Simulation summary

crystal	system	functional	remark	result
C<sub>2</sub>H<sub>4</sub>(a) → CH<sub>2</sub>CH(a) + H(a) on the Rh(111) surface with a preadsorbed carbon density of 4.0 atoms/nm²	cell cross-section 1.01 nm^2	harmonic transition-state theory on optB88-vdW//rev-vdW-DF2	the same calculation in rev-vdW-DF2 missed its lab check on clean surfaces' barriers; any barrier to entering the layer is left out	log10 of the reactive sticking coefficient at 300 °C, neglecting site blocking by the layer -0.2
reaction AlH3(N(CH3)3)* → AlH3* + N(CH3)3* on Al/Ni-terminated NiAl(110) precovered with 3.7 (Cp) per nm²	cell cross-section 1.64 nm^2	harmonic transition-state theory on RPBE//rev-vdW-DF2	only an estimate, as no saddle converged; may be too fast, as any rise to the separated fragments isn't counted	log10 of the reactive sticking coefficient at 300 °C, neglecting site blocking by the layer -9.9
BH<sub>3</sub>(a) → BH<sub>2</sub>(a) + H(a) on the Ru(0001) surface with a preadsorbed chlorine density of 5.9 atoms/nm²	cell cross-section 1.02 nm^2	harmonic transition-state theory on optB88-vdW//rev-vdW-DF2	the same calculation in rev-vdW-DF2 missed its lab check on clean surfaces' barriers; any barrier to entering the layer is left out	log10 of the reactive sticking coefficient at 300 °C, neglecting site blocking by the layer 0.0
the reaction HCOOH* → HCO* + OH* on Mo(110) precovered with 1.7 PhEt per nm²	1.75 nm² cell, PhEt: ethylbenzene	harmonic transition-state theory on r2SCAN+rVV10//rev-vdW-DF2	the same calculation in rev-vdW-DF2 missed its lab check on clean surfaces' barriers; the search may have missed a lower arrangement of the layer; any barrier to entering the layer is left out	log10 of the reactive sticking coefficient at 300 °C, neglecting site blocking by the layer 0.0
decomposition of NH<sub>3</sub>* into NH<sub>2</sub>* and H* over Ir(111) with MeCp preadsorbed at 1.2 × 10¹⁴ cm⁻²	cell cross-section 1.61 nm^2	harmonic transition-state theory on rev-vdW-DF2	this method missed its lab check on clean surfaces' barriers; any barrier to entering the layer is left out	log10 of the reactive sticking coefficient at 300 °C, neglecting site blocking by the layer -3.5
reaction RuO2* → RuO* + O* on Al-terminated RuAl(100) precovered with 20.5 O per nm²	cell cross-section 1.07 nm^2	harmonic transition-state theory on r2SCAN+rVV10//rev-vdW-DF2	the same calculation in rev-vdW-DF2 missed its lab check on clean surfaces' barriers; the layer has a lower arrangement that the search missed; the surface itself rearranges; the layer rearranges into a higher form than its reference, and a lower one may exist; may include a further rebuilding of the surface; no saddle, and the path may rise further	log10 of the reactive sticking coefficient at 300 °C, neglecting site blocking by the layer -1.9
reaction Al(acac)I2* → AlI2* + acac* on Al-terminated θ-CuAl2(001)	acac: acetylacetonate	harmonic transition-state theory on optB88-vdW//rev-vdW-DF2	the same calculation in rev-vdW-DF2 missed its lab check on barriers; DFT didn't follow the whole path	log10 γ at 300 °C, γ = reaction probability per gas-surface collision 0.0
reaction HCl* → Cl* + H* on Si-terminated CoSi2(111) precovered with 2.0 Co(Cp) per nm²	cell cross-section 1.49 nm^2	harmonic transition-state theory on r2SCAN+rVV10//rev-vdW-DF2	the same calculation in rev-vdW-DF2 missed its lab check on clean surfaces' barriers; the barrier may be too low, as DFT didn't follow the whole path; any barrier to entering the layer is left out	log10 of the reactive sticking coefficient at 300 °C, neglecting site blocking by the layer 0.0